Simulation summary

When ordered Ta$_{0.5}$Nb$_{0.5}$C (space group P$\bar{6}$m2) (at 10 GPa) is calculated with PET-OMAD-S (machine-learned potential), the lowest optical-branch frequency at the BZ center (negative for an imaginary mode) is 177.3 1/cm.

We ran SCC-DFTB (tight binding) on hcp elemental silver (space group P6$_{3}$/mmc) (-1% uniaxial strain along [0001]) and found that its lowest optical-branch frequency at the BZ center (negative for an imaginary mode) is 40.27 1/cm.

When TiSiC$_{2}$ (space group R3m) (+2% biaxial strain in the (0001) plane, other dimensions held) is calculated with PBEsol, the lowest optical-branch frequency at the BZ center (negative for an imaginary mode) is 174.4 1/cm, the relative permittivity ε$_{r}$ (electronic contribution, averaged over directions) is 13.16 and the direction-averaged n(0) is 3.628.

We ran rigid-ion Morse (force field) on ordered Mg$_{0.5}$Zn$_{0.5}$O (space group P3m1) (+1.6% biaxial strain in the (0001) plane) and found that its lowest optical-branch frequency at the BZ center (negative for an imaginary mode) is 150.7 1/cm.

We ran PBE on strontium titanium oxide (space group Amm2) (-3% uniaxial strain along [001]) and found that its lowest optical-branch frequency at the BZ center (negative for an imaginary mode) is -154.9 1/cm, its relative permittivity ε$_{r}$ (electronic contribution, averaged over directions) is 6.271 and its direction-averaged n(0) is 2.504. When unstrained SrTiO3 (Pm-3m) is measured, the electronic permittivity is 6.1 (refractive index squared). When unstrained SrTiO3 (cubic, Pm-3m) is measured, the refractive index is 2.41 (298 K).

When Sn$_{6}$Cu$_{5}$Au (space group P$\bar{3}$m1) is calculated with PET-OMat-S (machine-learned potential), the lowest optical-branch frequency at the BZ center (negative for an imaginary mode) is 39.86 1/cm.

When a sheet of MoWS4 (+3% biaxial strain in its plane) is calculated with Stillinger-Weber (force field), the lowest optical-branch frequency at the BZ center (negative for an imaginary mode) is 138.4 1/cm.

We ran MACE-MPA-0 (machine-learned potential) on sudburyite (palladium monoantimonide) (space group P6$_{3}$/mmc) and found that its lowest optical-branch frequency at the BZ center (negative for an imaginary mode) is 72.09 1/cm.